GGA-PBE predicts that CaCrZn6Al3 (P63/mmc) has a cell parameter a of 7.152 Å and a lattice constant c of 8.690 Å.

PBE+D3(BJ) predicts that W3NbS8 (P-6m2) (-1.5% biaxial strain in the (0001) plane) has a cell parameter a of 3.140 Å, a lattice constant c of 24.18 Å, a crystallographic density D_x of 7.243 g/cm3, an average distance from each atom to its closest neighbor of 2.411 Å, a shortest W–X distance (X in the first shell) of 2.404 Å and a maximum first-shell W–neighbour separation r_max of 2.404 Å.

GGA-PBEsol predicts that ZnCdCaSb2 (P3m1) ((0001) in-plane biaxial strain of -2%) has a cell parameter a of 4.432 Å, a lattice constant c of 7.554 Å, a crystallographic density D_x of 5.963 g/cm3, an average distance from each atom to its closest neighbor of 2.817 Å, a shortest Ca–X distance (X in the first shell) of 3.136 Å and a maximum first-shell Ca–neighbour separation r_max of 3.179 Å.

PBE+D3(BJ) predicts that ordered GaTe0.5Se0.5 (R3m) has a cell parameter a of 3.939 Å, a lattice constant c of 24.30 Å, a crystallographic density D_x of 5.278 g/cm3, an average distance from each atom to its closest neighbor of 2.517 Å, a shortest Te–X distance (X in the first shell) of 2.638 Å and a maximum first-shell Te–neighbour separation r_max of 2.638 Å.